## CuTe2Zr6 (P-62m), (10-10) surface, film thickness 19.7 Å
r2SCAN+SOC results
remark: doubtful: it includes the strain energy of another functional's geometry
surface energy: 1.37 J/m²

## Cu2IrMg4 (R-3m), (0001) surface, film thickness 14.1 Å
DFT-LDA results
remark: doubtful: it includes the strain energy of another functional's geometry
surface energy: 0.96 J/m²

## BaCF (C2/m), (010) surface, 10.8 Å film
r2SCAN meta-GGA results
remark: doubtful: the cell isn't fully relaxed
surface energy: 0.57 J/m²

## CaSnO3 (R-3), (11-20) surface, 5.5 Å film
r2SCAN+rVV10 results
surface energy: 1.42 J/m²

## Au5Pd7 (C2/m), (1 0 0) surface, film thickness 6.4 Å
MACE-MPA-0 (machine-learned potential) results
surface energy: 1.20 J/m²

## AgScTe2 (R3m), (11-20) surface, film thickness 4.2 Å
r2SCAN meta-GGA results
surface energy: 0.30 J/m²

## CHfNbS (P-6m2), (11-20) surface, film thickness 6.6 Å
r2SCAN meta-GGA results
surface energy: 2.24 J/m²

## P2Ru3Ti (Pmc21), (0 1 0) surface, film thickness 20.4 Å
r2SCAN+D3(BJ) results
remark: doubtful: it includes the strain energy of another functional's geometry
surface energy: 2.82 J/m²

## Ga3Ti2 (P4/m), (1 0 0) surface, film thickness 9.3 Å
HSE06 hybrid DFT results
remark: doubtful: it includes the strain energy of another functional's geometry
surface energy: 1.72 J/m²

## InS2Te (R-3m), (11-20) surface, film thickness 7.5 Å
r2SCAN+D3(BJ)-ATM results
surface energy: 0.47 J/m²

## Ba2LuWO6 (Fm-3m), (110) surface, 11.7 Å film
PET-OMat-S (machine-learned potential) results
surface energy: 1.09 J/m²

## FeSb2 (Pnnm), (0 1 0) surface, film thickness 16.1 Å
r2SCAN+rVV10 results
remark: doubtful: it includes the strain energy of another functional's geometry
surface energy: 0.98 J/m²

## Al2InNP2 (I-4m2), (1 0 0) surface, film thickness 9.4 Å
HSE06 hybrid DFT results
surface energy: 0.69 J/m²

## Pd2Sc3Zn3 (P-62m), (10-10) surface, film thickness 17.9 Å
HSE06 hybrid DFT results
remark: doubtful: it includes the strain energy of another functional's geometry
surface energy: 1.60 J/m²

## Ni2PdPt (R3m), (11-20) surface, film thickness 5.3 Å
HSE06 hybrid DFT results
remark: doubtful: it includes the strain energy of another functional's geometry
surface energy: 1.72 J/m²

## MoRh2 (Pnma), (0 0 1) surface, film thickness 16.4 Å
PET-OMat-S (machine-learned potential) results
surface energy: 2.70 J/m²